DFT (LDA) run on Ni₂Fe₅ [C2/m, #12] finished: density of states within about 0.2 eV of the Fermi energy = 0.925 states/eV per atom, near-E_F spin polarization = -63.46 %, max. atomic spin moment m_s = 2.781 μ_B
LDA (VWN) run on Rb₄PCl [P-6m2, #187] finished: density of states within about 0.2 eV of the Fermi energy = 0.063 states/eV per atom
r2SCAN+rVV10 run on Al₂SbF [P-6m2, #187] finished: density of states within about 0.2 eV of the Fermi energy = 0.387 states/eV per atom
AM05 run on Co₃GdB₂ [P6/mmm, #191] finished: density of states within about 0.2 eV of the Fermi energy = 0.565 states/eV per atom, near-E_F spin polarization = -1.57 %, max. atomic spin moment m_s = 6.901 μ_B
rev-vdW-DF2 run on SnSi₃C₆ [R3m, #160] finished: density of states within about 0.2 eV of the Fermi energy = 0.209 states/eV per atom
DFT-PBEsol run on vanadium disulfide, two-dimensional (2D) nanosheet, +1.6% in-plane biaxial strain (remark: doubtful: a missing or small moment may come from starting with too little spin, or none) finished: density of states within about 0.2 eV of the Fermi energy = 0.789 states/eV per atom
DFT-r2SCAN run on Nb₃Hf₃C₄ [P3m1, #156], external pressure of 8 GPa finished: density of states within about 0.2 eV of the Fermi energy = 0.540 states/eV per atom
DFT-PBE run on La₂GeMoN₄ [P-6m2, #187] (remark: doubtful) finished: density of states within about 0.2 eV of the Fermi energy = 0.258 states/eV per atom
optB88-vdW run on TaNbP₂ [P-6m2, #187], uniaxially strained by -3% along [1-100] finished: density of states within about 0.2 eV of the Fermi energy = 0.165 states/eV per atom, average v_F = 3.472 10⁵ m/s
DFT-r2SCAN run on Zn₂Fe₆BN [P4/mmm, #123] finished: density of states within about 0.2 eV of the Fermi energy = 0.667 states/eV per atom, near-E_F spin polarization = -64.64 %, max. atomic spin moment m_s = 2.317 μ_B
DFT-r2SCAN run on NiPt₂Ge₂ [Amm2, #38], uniaxial [100] strain of +1%, laterally clamped finished: density of states within about 0.2 eV of the Fermi energy = 0.417 states/eV per atom
WC run on NbWIr6 [P-6m2], +1% uniaxial strain along [0001] finished: density of states within about 0.2 eV of the Fermi energy = 0.459 states/eV per atom
rev-vdW-DF2 run on AlNbSb2Cl2 [P2/m], on the lattice of AlNbAs2Cl2 finished: density of states within about 0.2 eV of the Fermi energy = 0.537 states/eV per atom
DFT-PBE run on CsCl-type HgLi finished: density of states within about 0.2 eV of the Fermi energy = 0.316 states/eV per atom, average v_F = 11.49 10⁵ m/s
DFT-PBE run on TaWS2Se2 [P3m1], -1.2% biaxial strain in the (0001) plane finished: density of states within about 0.2 eV of the Fermi energy = 0.421 states/eV per atom
DFT-PBE run on WC-type MoN [P-6m2] finished: density of states within about 0.2 eV of the Fermi energy = 0.559 states/eV per atom, average v_F = 6.159 10⁵ m/s, E − E(P63/mmc) = 86.17 meV per atom